We ran ωB97M-V/SMD//B3LYP-D4 on the 2nd Si-N scission intermediate (Si nitride model cluster: Si(NH2)2F-NHSiH3, etchant: H3PO4, solvent: water) (1 further explicit water, etchant at 1 mol/L, associative path; at this point: adduct) and found that its Wiberg bond order (WBO) of the silicon–nitrogen bond to the leaving group is 0.81, its intrinsic atomic orbital partial charge on the central silicon atom is 1.85 e, its IAO charge on the leaving N is -1.19 e and its Wiberg index of the Si–O bond just formed is 0.65.

We ran ωB97M-V/SMD//B3LYP-D4 on the first saddle point on the pathway for aqueous-phase Si–N cleavage by NH3 in a Si(NH2)3–N(SiH3)2 cluster representing silicon nitride (3 further explicit waters, etchant at 1 mol/L, associative path; at this point: Si-O forms and H transfer) and found that its Wiberg bond order (WBO) of the silicon–nitrogen bond to the leaving group is 0.73, its intrinsic atomic orbital partial charge on the central silicon atom is 1.73 e, its IAO charge on the leaving N is -1.33 e and its Wiberg index of the developing Si···O bond is 0.12.

When the fourth transition state in the aqueous cleavage of the Si-N bond of Si(NH2)3-NHSiH3 (a cluster model of silicon nitride) by water (helped by HF) (3 further explicit waters, etchant at 1 mol/L, associative path; at this point: Si-N breaks) is calculated with ωB97M-V/SMD//B3LYP-D4, the Wiberg bond order (WBO) of the silicon–nitrogen bond to the leaving group is 0.11, the intrinsic atomic orbital partial charge on the central silicon atom is 1.79 e and the IAO charge on the leaving N is -1.01 e.

When Si(NHSiH3)(NH2)2-NHSiH3 (silicon nitride cluster model) + HF2⁻ in water at the first intermediate of Si-N cleavage (3 further explicit waters, etchant at 1 mol/L, associative path; at this point: adduct) is calculated with ωB97M-V/SMD//B3LYP-D4, the Wiberg bond order (WBO) of the silicon–nitrogen bond to the leaving group is 0.71, the intrinsic atomic orbital partial charge on the central silicon atom is 1.75 e, the IAO charge on the leaving N is -1.18 e and the Wiberg index of the Si–F bond just formed is 0.45.

We ran ωB97M-V/SMD//B3LYP-D4 on the second transition state in the aqueous cleavage of the Si-N bond of Si(NHSiH3)3-NH2 (a cluster model of silicon nitride) by water (3 further explicit waters, in pure water, associative path; at this point: Si-N breaks) and found that its Wiberg bond order (WBO) of the silicon–nitrogen bond to the leaving group is 0.19, its intrinsic atomic orbital partial charge on the central silicon atom is 1.74 e and its IAO charge on the leaving N is -0.81 e.

We ran ωB97M-V/SMD//B3LYP-D4 on the fourth transition state in the aqueous cleavage of the Si-N bond of Si(NH2)3-NHSiH3 (a cluster model of silicon nitride) by HF with HCl (3 further explicit waters, etchant at 1 mol/L, its parts already together, associative path; at this point: H transfer) and found that its Wiberg bond order (WBO) of the silicon–nitrogen bond to the leaving group is 0.54, its intrinsic atomic orbital partial charge on the central silicon atom is 1.78 e and its IAO charge on the leaving N is -1.02 e.

We ran ωB97M-V/SMD//B3LYP-D4 on the second transition state in the aqueous cleavage of the Si-N bond of Si(NHSiH3)3-NH2 (a cluster model of silicon nitride) by HF (3 further explicit waters, etchant at 1 mol/L, associative path; at this point: Si-N breaks) and found that its Wiberg bond order (WBO) of the silicon–nitrogen bond to the leaving group is 0.12, its intrinsic atomic orbital partial charge on the central silicon atom is 1.81 e and its IAO charge on the leaving N is -0.83 e.

When the fifth transition state in the aqueous cleavage of the Si-N bond of Si(NH2)3-N(SiH3)2 (a cluster model of silicon nitride) by HF (3 further explicit waters, etchant at 1 mol/L, associative path; at this point: Si-N breaks) is calculated with ωB97M-V/SMD//B3LYP-D4, the Wiberg bond order (WBO) of the silicon–nitrogen bond to the leaving group is 0.27, the intrinsic atomic orbital partial charge on the central silicon atom is 1.76 e and the IAO charge on the leaving N is -1.11 e.

When the first intermediate in the aqueous cleavage of the Si-N bond of Si(NH2)2(OH)-NHSiH3 (a cluster model of silicon nitride) by acetic acid (3 further explicit waters, etchant at 1 mol/L, associative path; at this point: adduct) is calculated with ωB97M-V/SMD//B3LYP-D4, the Wiberg bond order (WBO) of the silicon–nitrogen bond to the leaving group is 0.76, the intrinsic atomic orbital partial charge on the central silicon atom is 1.77 e and the IAO charge on the leaving N is -1.19 e.

When the first transition state in the aqueous cleavage of the Si-N bond of Si(OH)2F-NHSiH3 (a cluster model of silicon nitride) by acid hydrolysis with H3O⁺ (3 further explicit waters, etchant at 1 mol/L, associative path; at this point: Si-O forms) is calculated with ωB97M-V/SMD//B3LYP-D4, the Wiberg bond order (WBO) of the silicon–nitrogen bond to the leaving group is 0.52, the intrinsic atomic orbital partial charge on the central silicon atom is 1.94 e, the IAO charge on the leaving N is -0.94 e and the Wiberg index of the developing Si···O bond is 0.20.

When TS3 for Si–N cleavage in Si(NH2)2F-NHSiH3 (Si3N4 cluster model) by HF2⁻ in water (1 further explicit water, etchant at 1 mol/L, associative path; at this point: Si-F forms) is calculated with ωB97M-V/SMD//B3LYP-D4, the Wiberg bond order (WBO) of the silicon–nitrogen bond to the leaving group is 0.66, the intrinsic atomic orbital partial charge on the central silicon atom is 1.85 e, the IAO charge on the leaving N is -1.21 e and the Wiberg index of the developing Si···F bond is 0.17.

We ran ωB97M-V/SMD//B3LYP-D4 on the first saddle point on the pathway for aqueous-phase Si–N cleavage by H2SO4 in a Si(NHSiH3)2F–NHSiH3 cluster representing silicon nitride (3 further explicit waters, etchant at 1 mol/L, its parts already together, associative path; at this point: Si-O forms and 2 H transfers) and found that its Wiberg bond order (WBO) of the silicon–nitrogen bond to the leaving group is 0.56, its intrinsic atomic orbital partial charge on the central silicon atom is 1.82 e, its IAO charge on the leaving N is -0.96 e and its Wiberg index of the developing Si···O bond is 0.19.

When the seventh transition state in the aqueous cleavage of the Si-N bond of Si(NH2)2F-NHSiH3 (a cluster model of silicon nitride) by water (helped by NH4⁺) (3 further explicit waters, etchant at 1 mol/L, associative path; at this point: Si-N breaks) is calculated with ωB97M-V/SMD//B3LYP-D4, the Wiberg bond order (WBO) of the silicon–nitrogen bond to the leaving group is 0.13, the intrinsic atomic orbital partial charge on the central silicon atom is 1.87 e and the IAO charge on the leaving N is -1.00 e.

We ran ωB97M-V/SMD//B3LYP-D4 on the Si(NH2)3-NHCH3 cluster model of SiCN at the second transition state of silicon–nitrogen bond scission by HF2⁻ in aqueous medium (3 further explicit waters, etchant at 1 mol/L, associative path; at this point: Si-N breaks) and found that its Wiberg bond order (WBO) of the silicon–nitrogen bond to the leaving group is 0.08, its intrinsic atomic orbital partial charge on the central silicon atom is 1.83 e and its IAO charge on the leaving N is -0.68 e.

We ran ωB97M-V/SMD//B3LYP-D4 on the first transition state in the aqueous cleavage of the Si-N bond of Si(OH)2-NH in the ring Si(OH)2NH(SiH2NH)2 (a cluster model of silicon nitride) by H3PO4 (3 further explicit waters, etchant at 1 mol/L, associative path; at this point: Si-O forms) and found that its Wiberg bond order (WBO) of the silicon–nitrogen bond to the leaving group is 0.77, its intrinsic atomic orbital partial charge on the central silicon atom is 1.84 e, its IAO charge on the leaving N is -1.20 e and its Wiberg index of the developing Si···O bond is 0.14.

When the fifth transition state in the aqueous cleavage of the Si-N bond of Si(NH2)3-NHSi(OH)3 (a cluster model of silicon nitride) by F⁻ (3 further explicit waters, etchant at 1 mol/L, associative path; at this point: Si-N breaks) is calculated with ωB97M-V/SMD//B3LYP-D4, the Wiberg bond order (WBO) of the silicon–nitrogen bond to the leaving group is 0.18, the intrinsic atomic orbital partial charge on the central silicon atom is 1.81 e and the IAO charge on the leaving N is -1.01 e.